Calculated properties

We ran r²SCAN on CoMnN2 [R-3m] and found that its bulk modulus is 257 GPa.
We ran r2SCAN+rVV10 on As2Cl [C2/m] and found that its bulk modulus is 20 GPa.
We ran r²SCAN on tetragonal Ba2ScO4 [I4/mmm, tetragonal] and found that its bulk modulus is 96 GPa.
We ran r2SCAN+rVV10 on Cs2SnI6 double perovskite and found that its bulk modulus is 14 GPa.
We ran r²SCAN on hexagonal CaMn6Sn6 [P6/mmm, hexagonal] and found that its bulk modulus is 60 GPa.
When tetragonal AcNb4O6 [P4/mmm, tetragonal] is calculated with r²SCAN, the bulk modulus is 218 GPa.
When orthorhombic YPtCu [Pnma, orthorhombic] is calculated with r²SCAN, the bulk modulus is 121 GPa.
We ran r2SCAN+rVV10 on Rb2NaP [P63/mmc] and found that its bulk modulus is 18 GPa.
When trigonal Co5Al6 [P-3m1, trigonal] is calculated with r²SCAN, the bulk modulus is 152 GPa.
When rhombohedral Sc2(CN2)3 [R-3c, rhombohedral] is calculated with r²SCAN, the bulk modulus is 88 GPa.
When cubic LiMgAuSn [F-43m, cubic] is calculated with r2SCAN+rVV10, the bulk modulus is 74 GPa.
We ran r2SCAN+U on monoclinic ZnCrO(AsO4) [C2/c, monoclinic] and found that its bulk modulus is 143 GPa.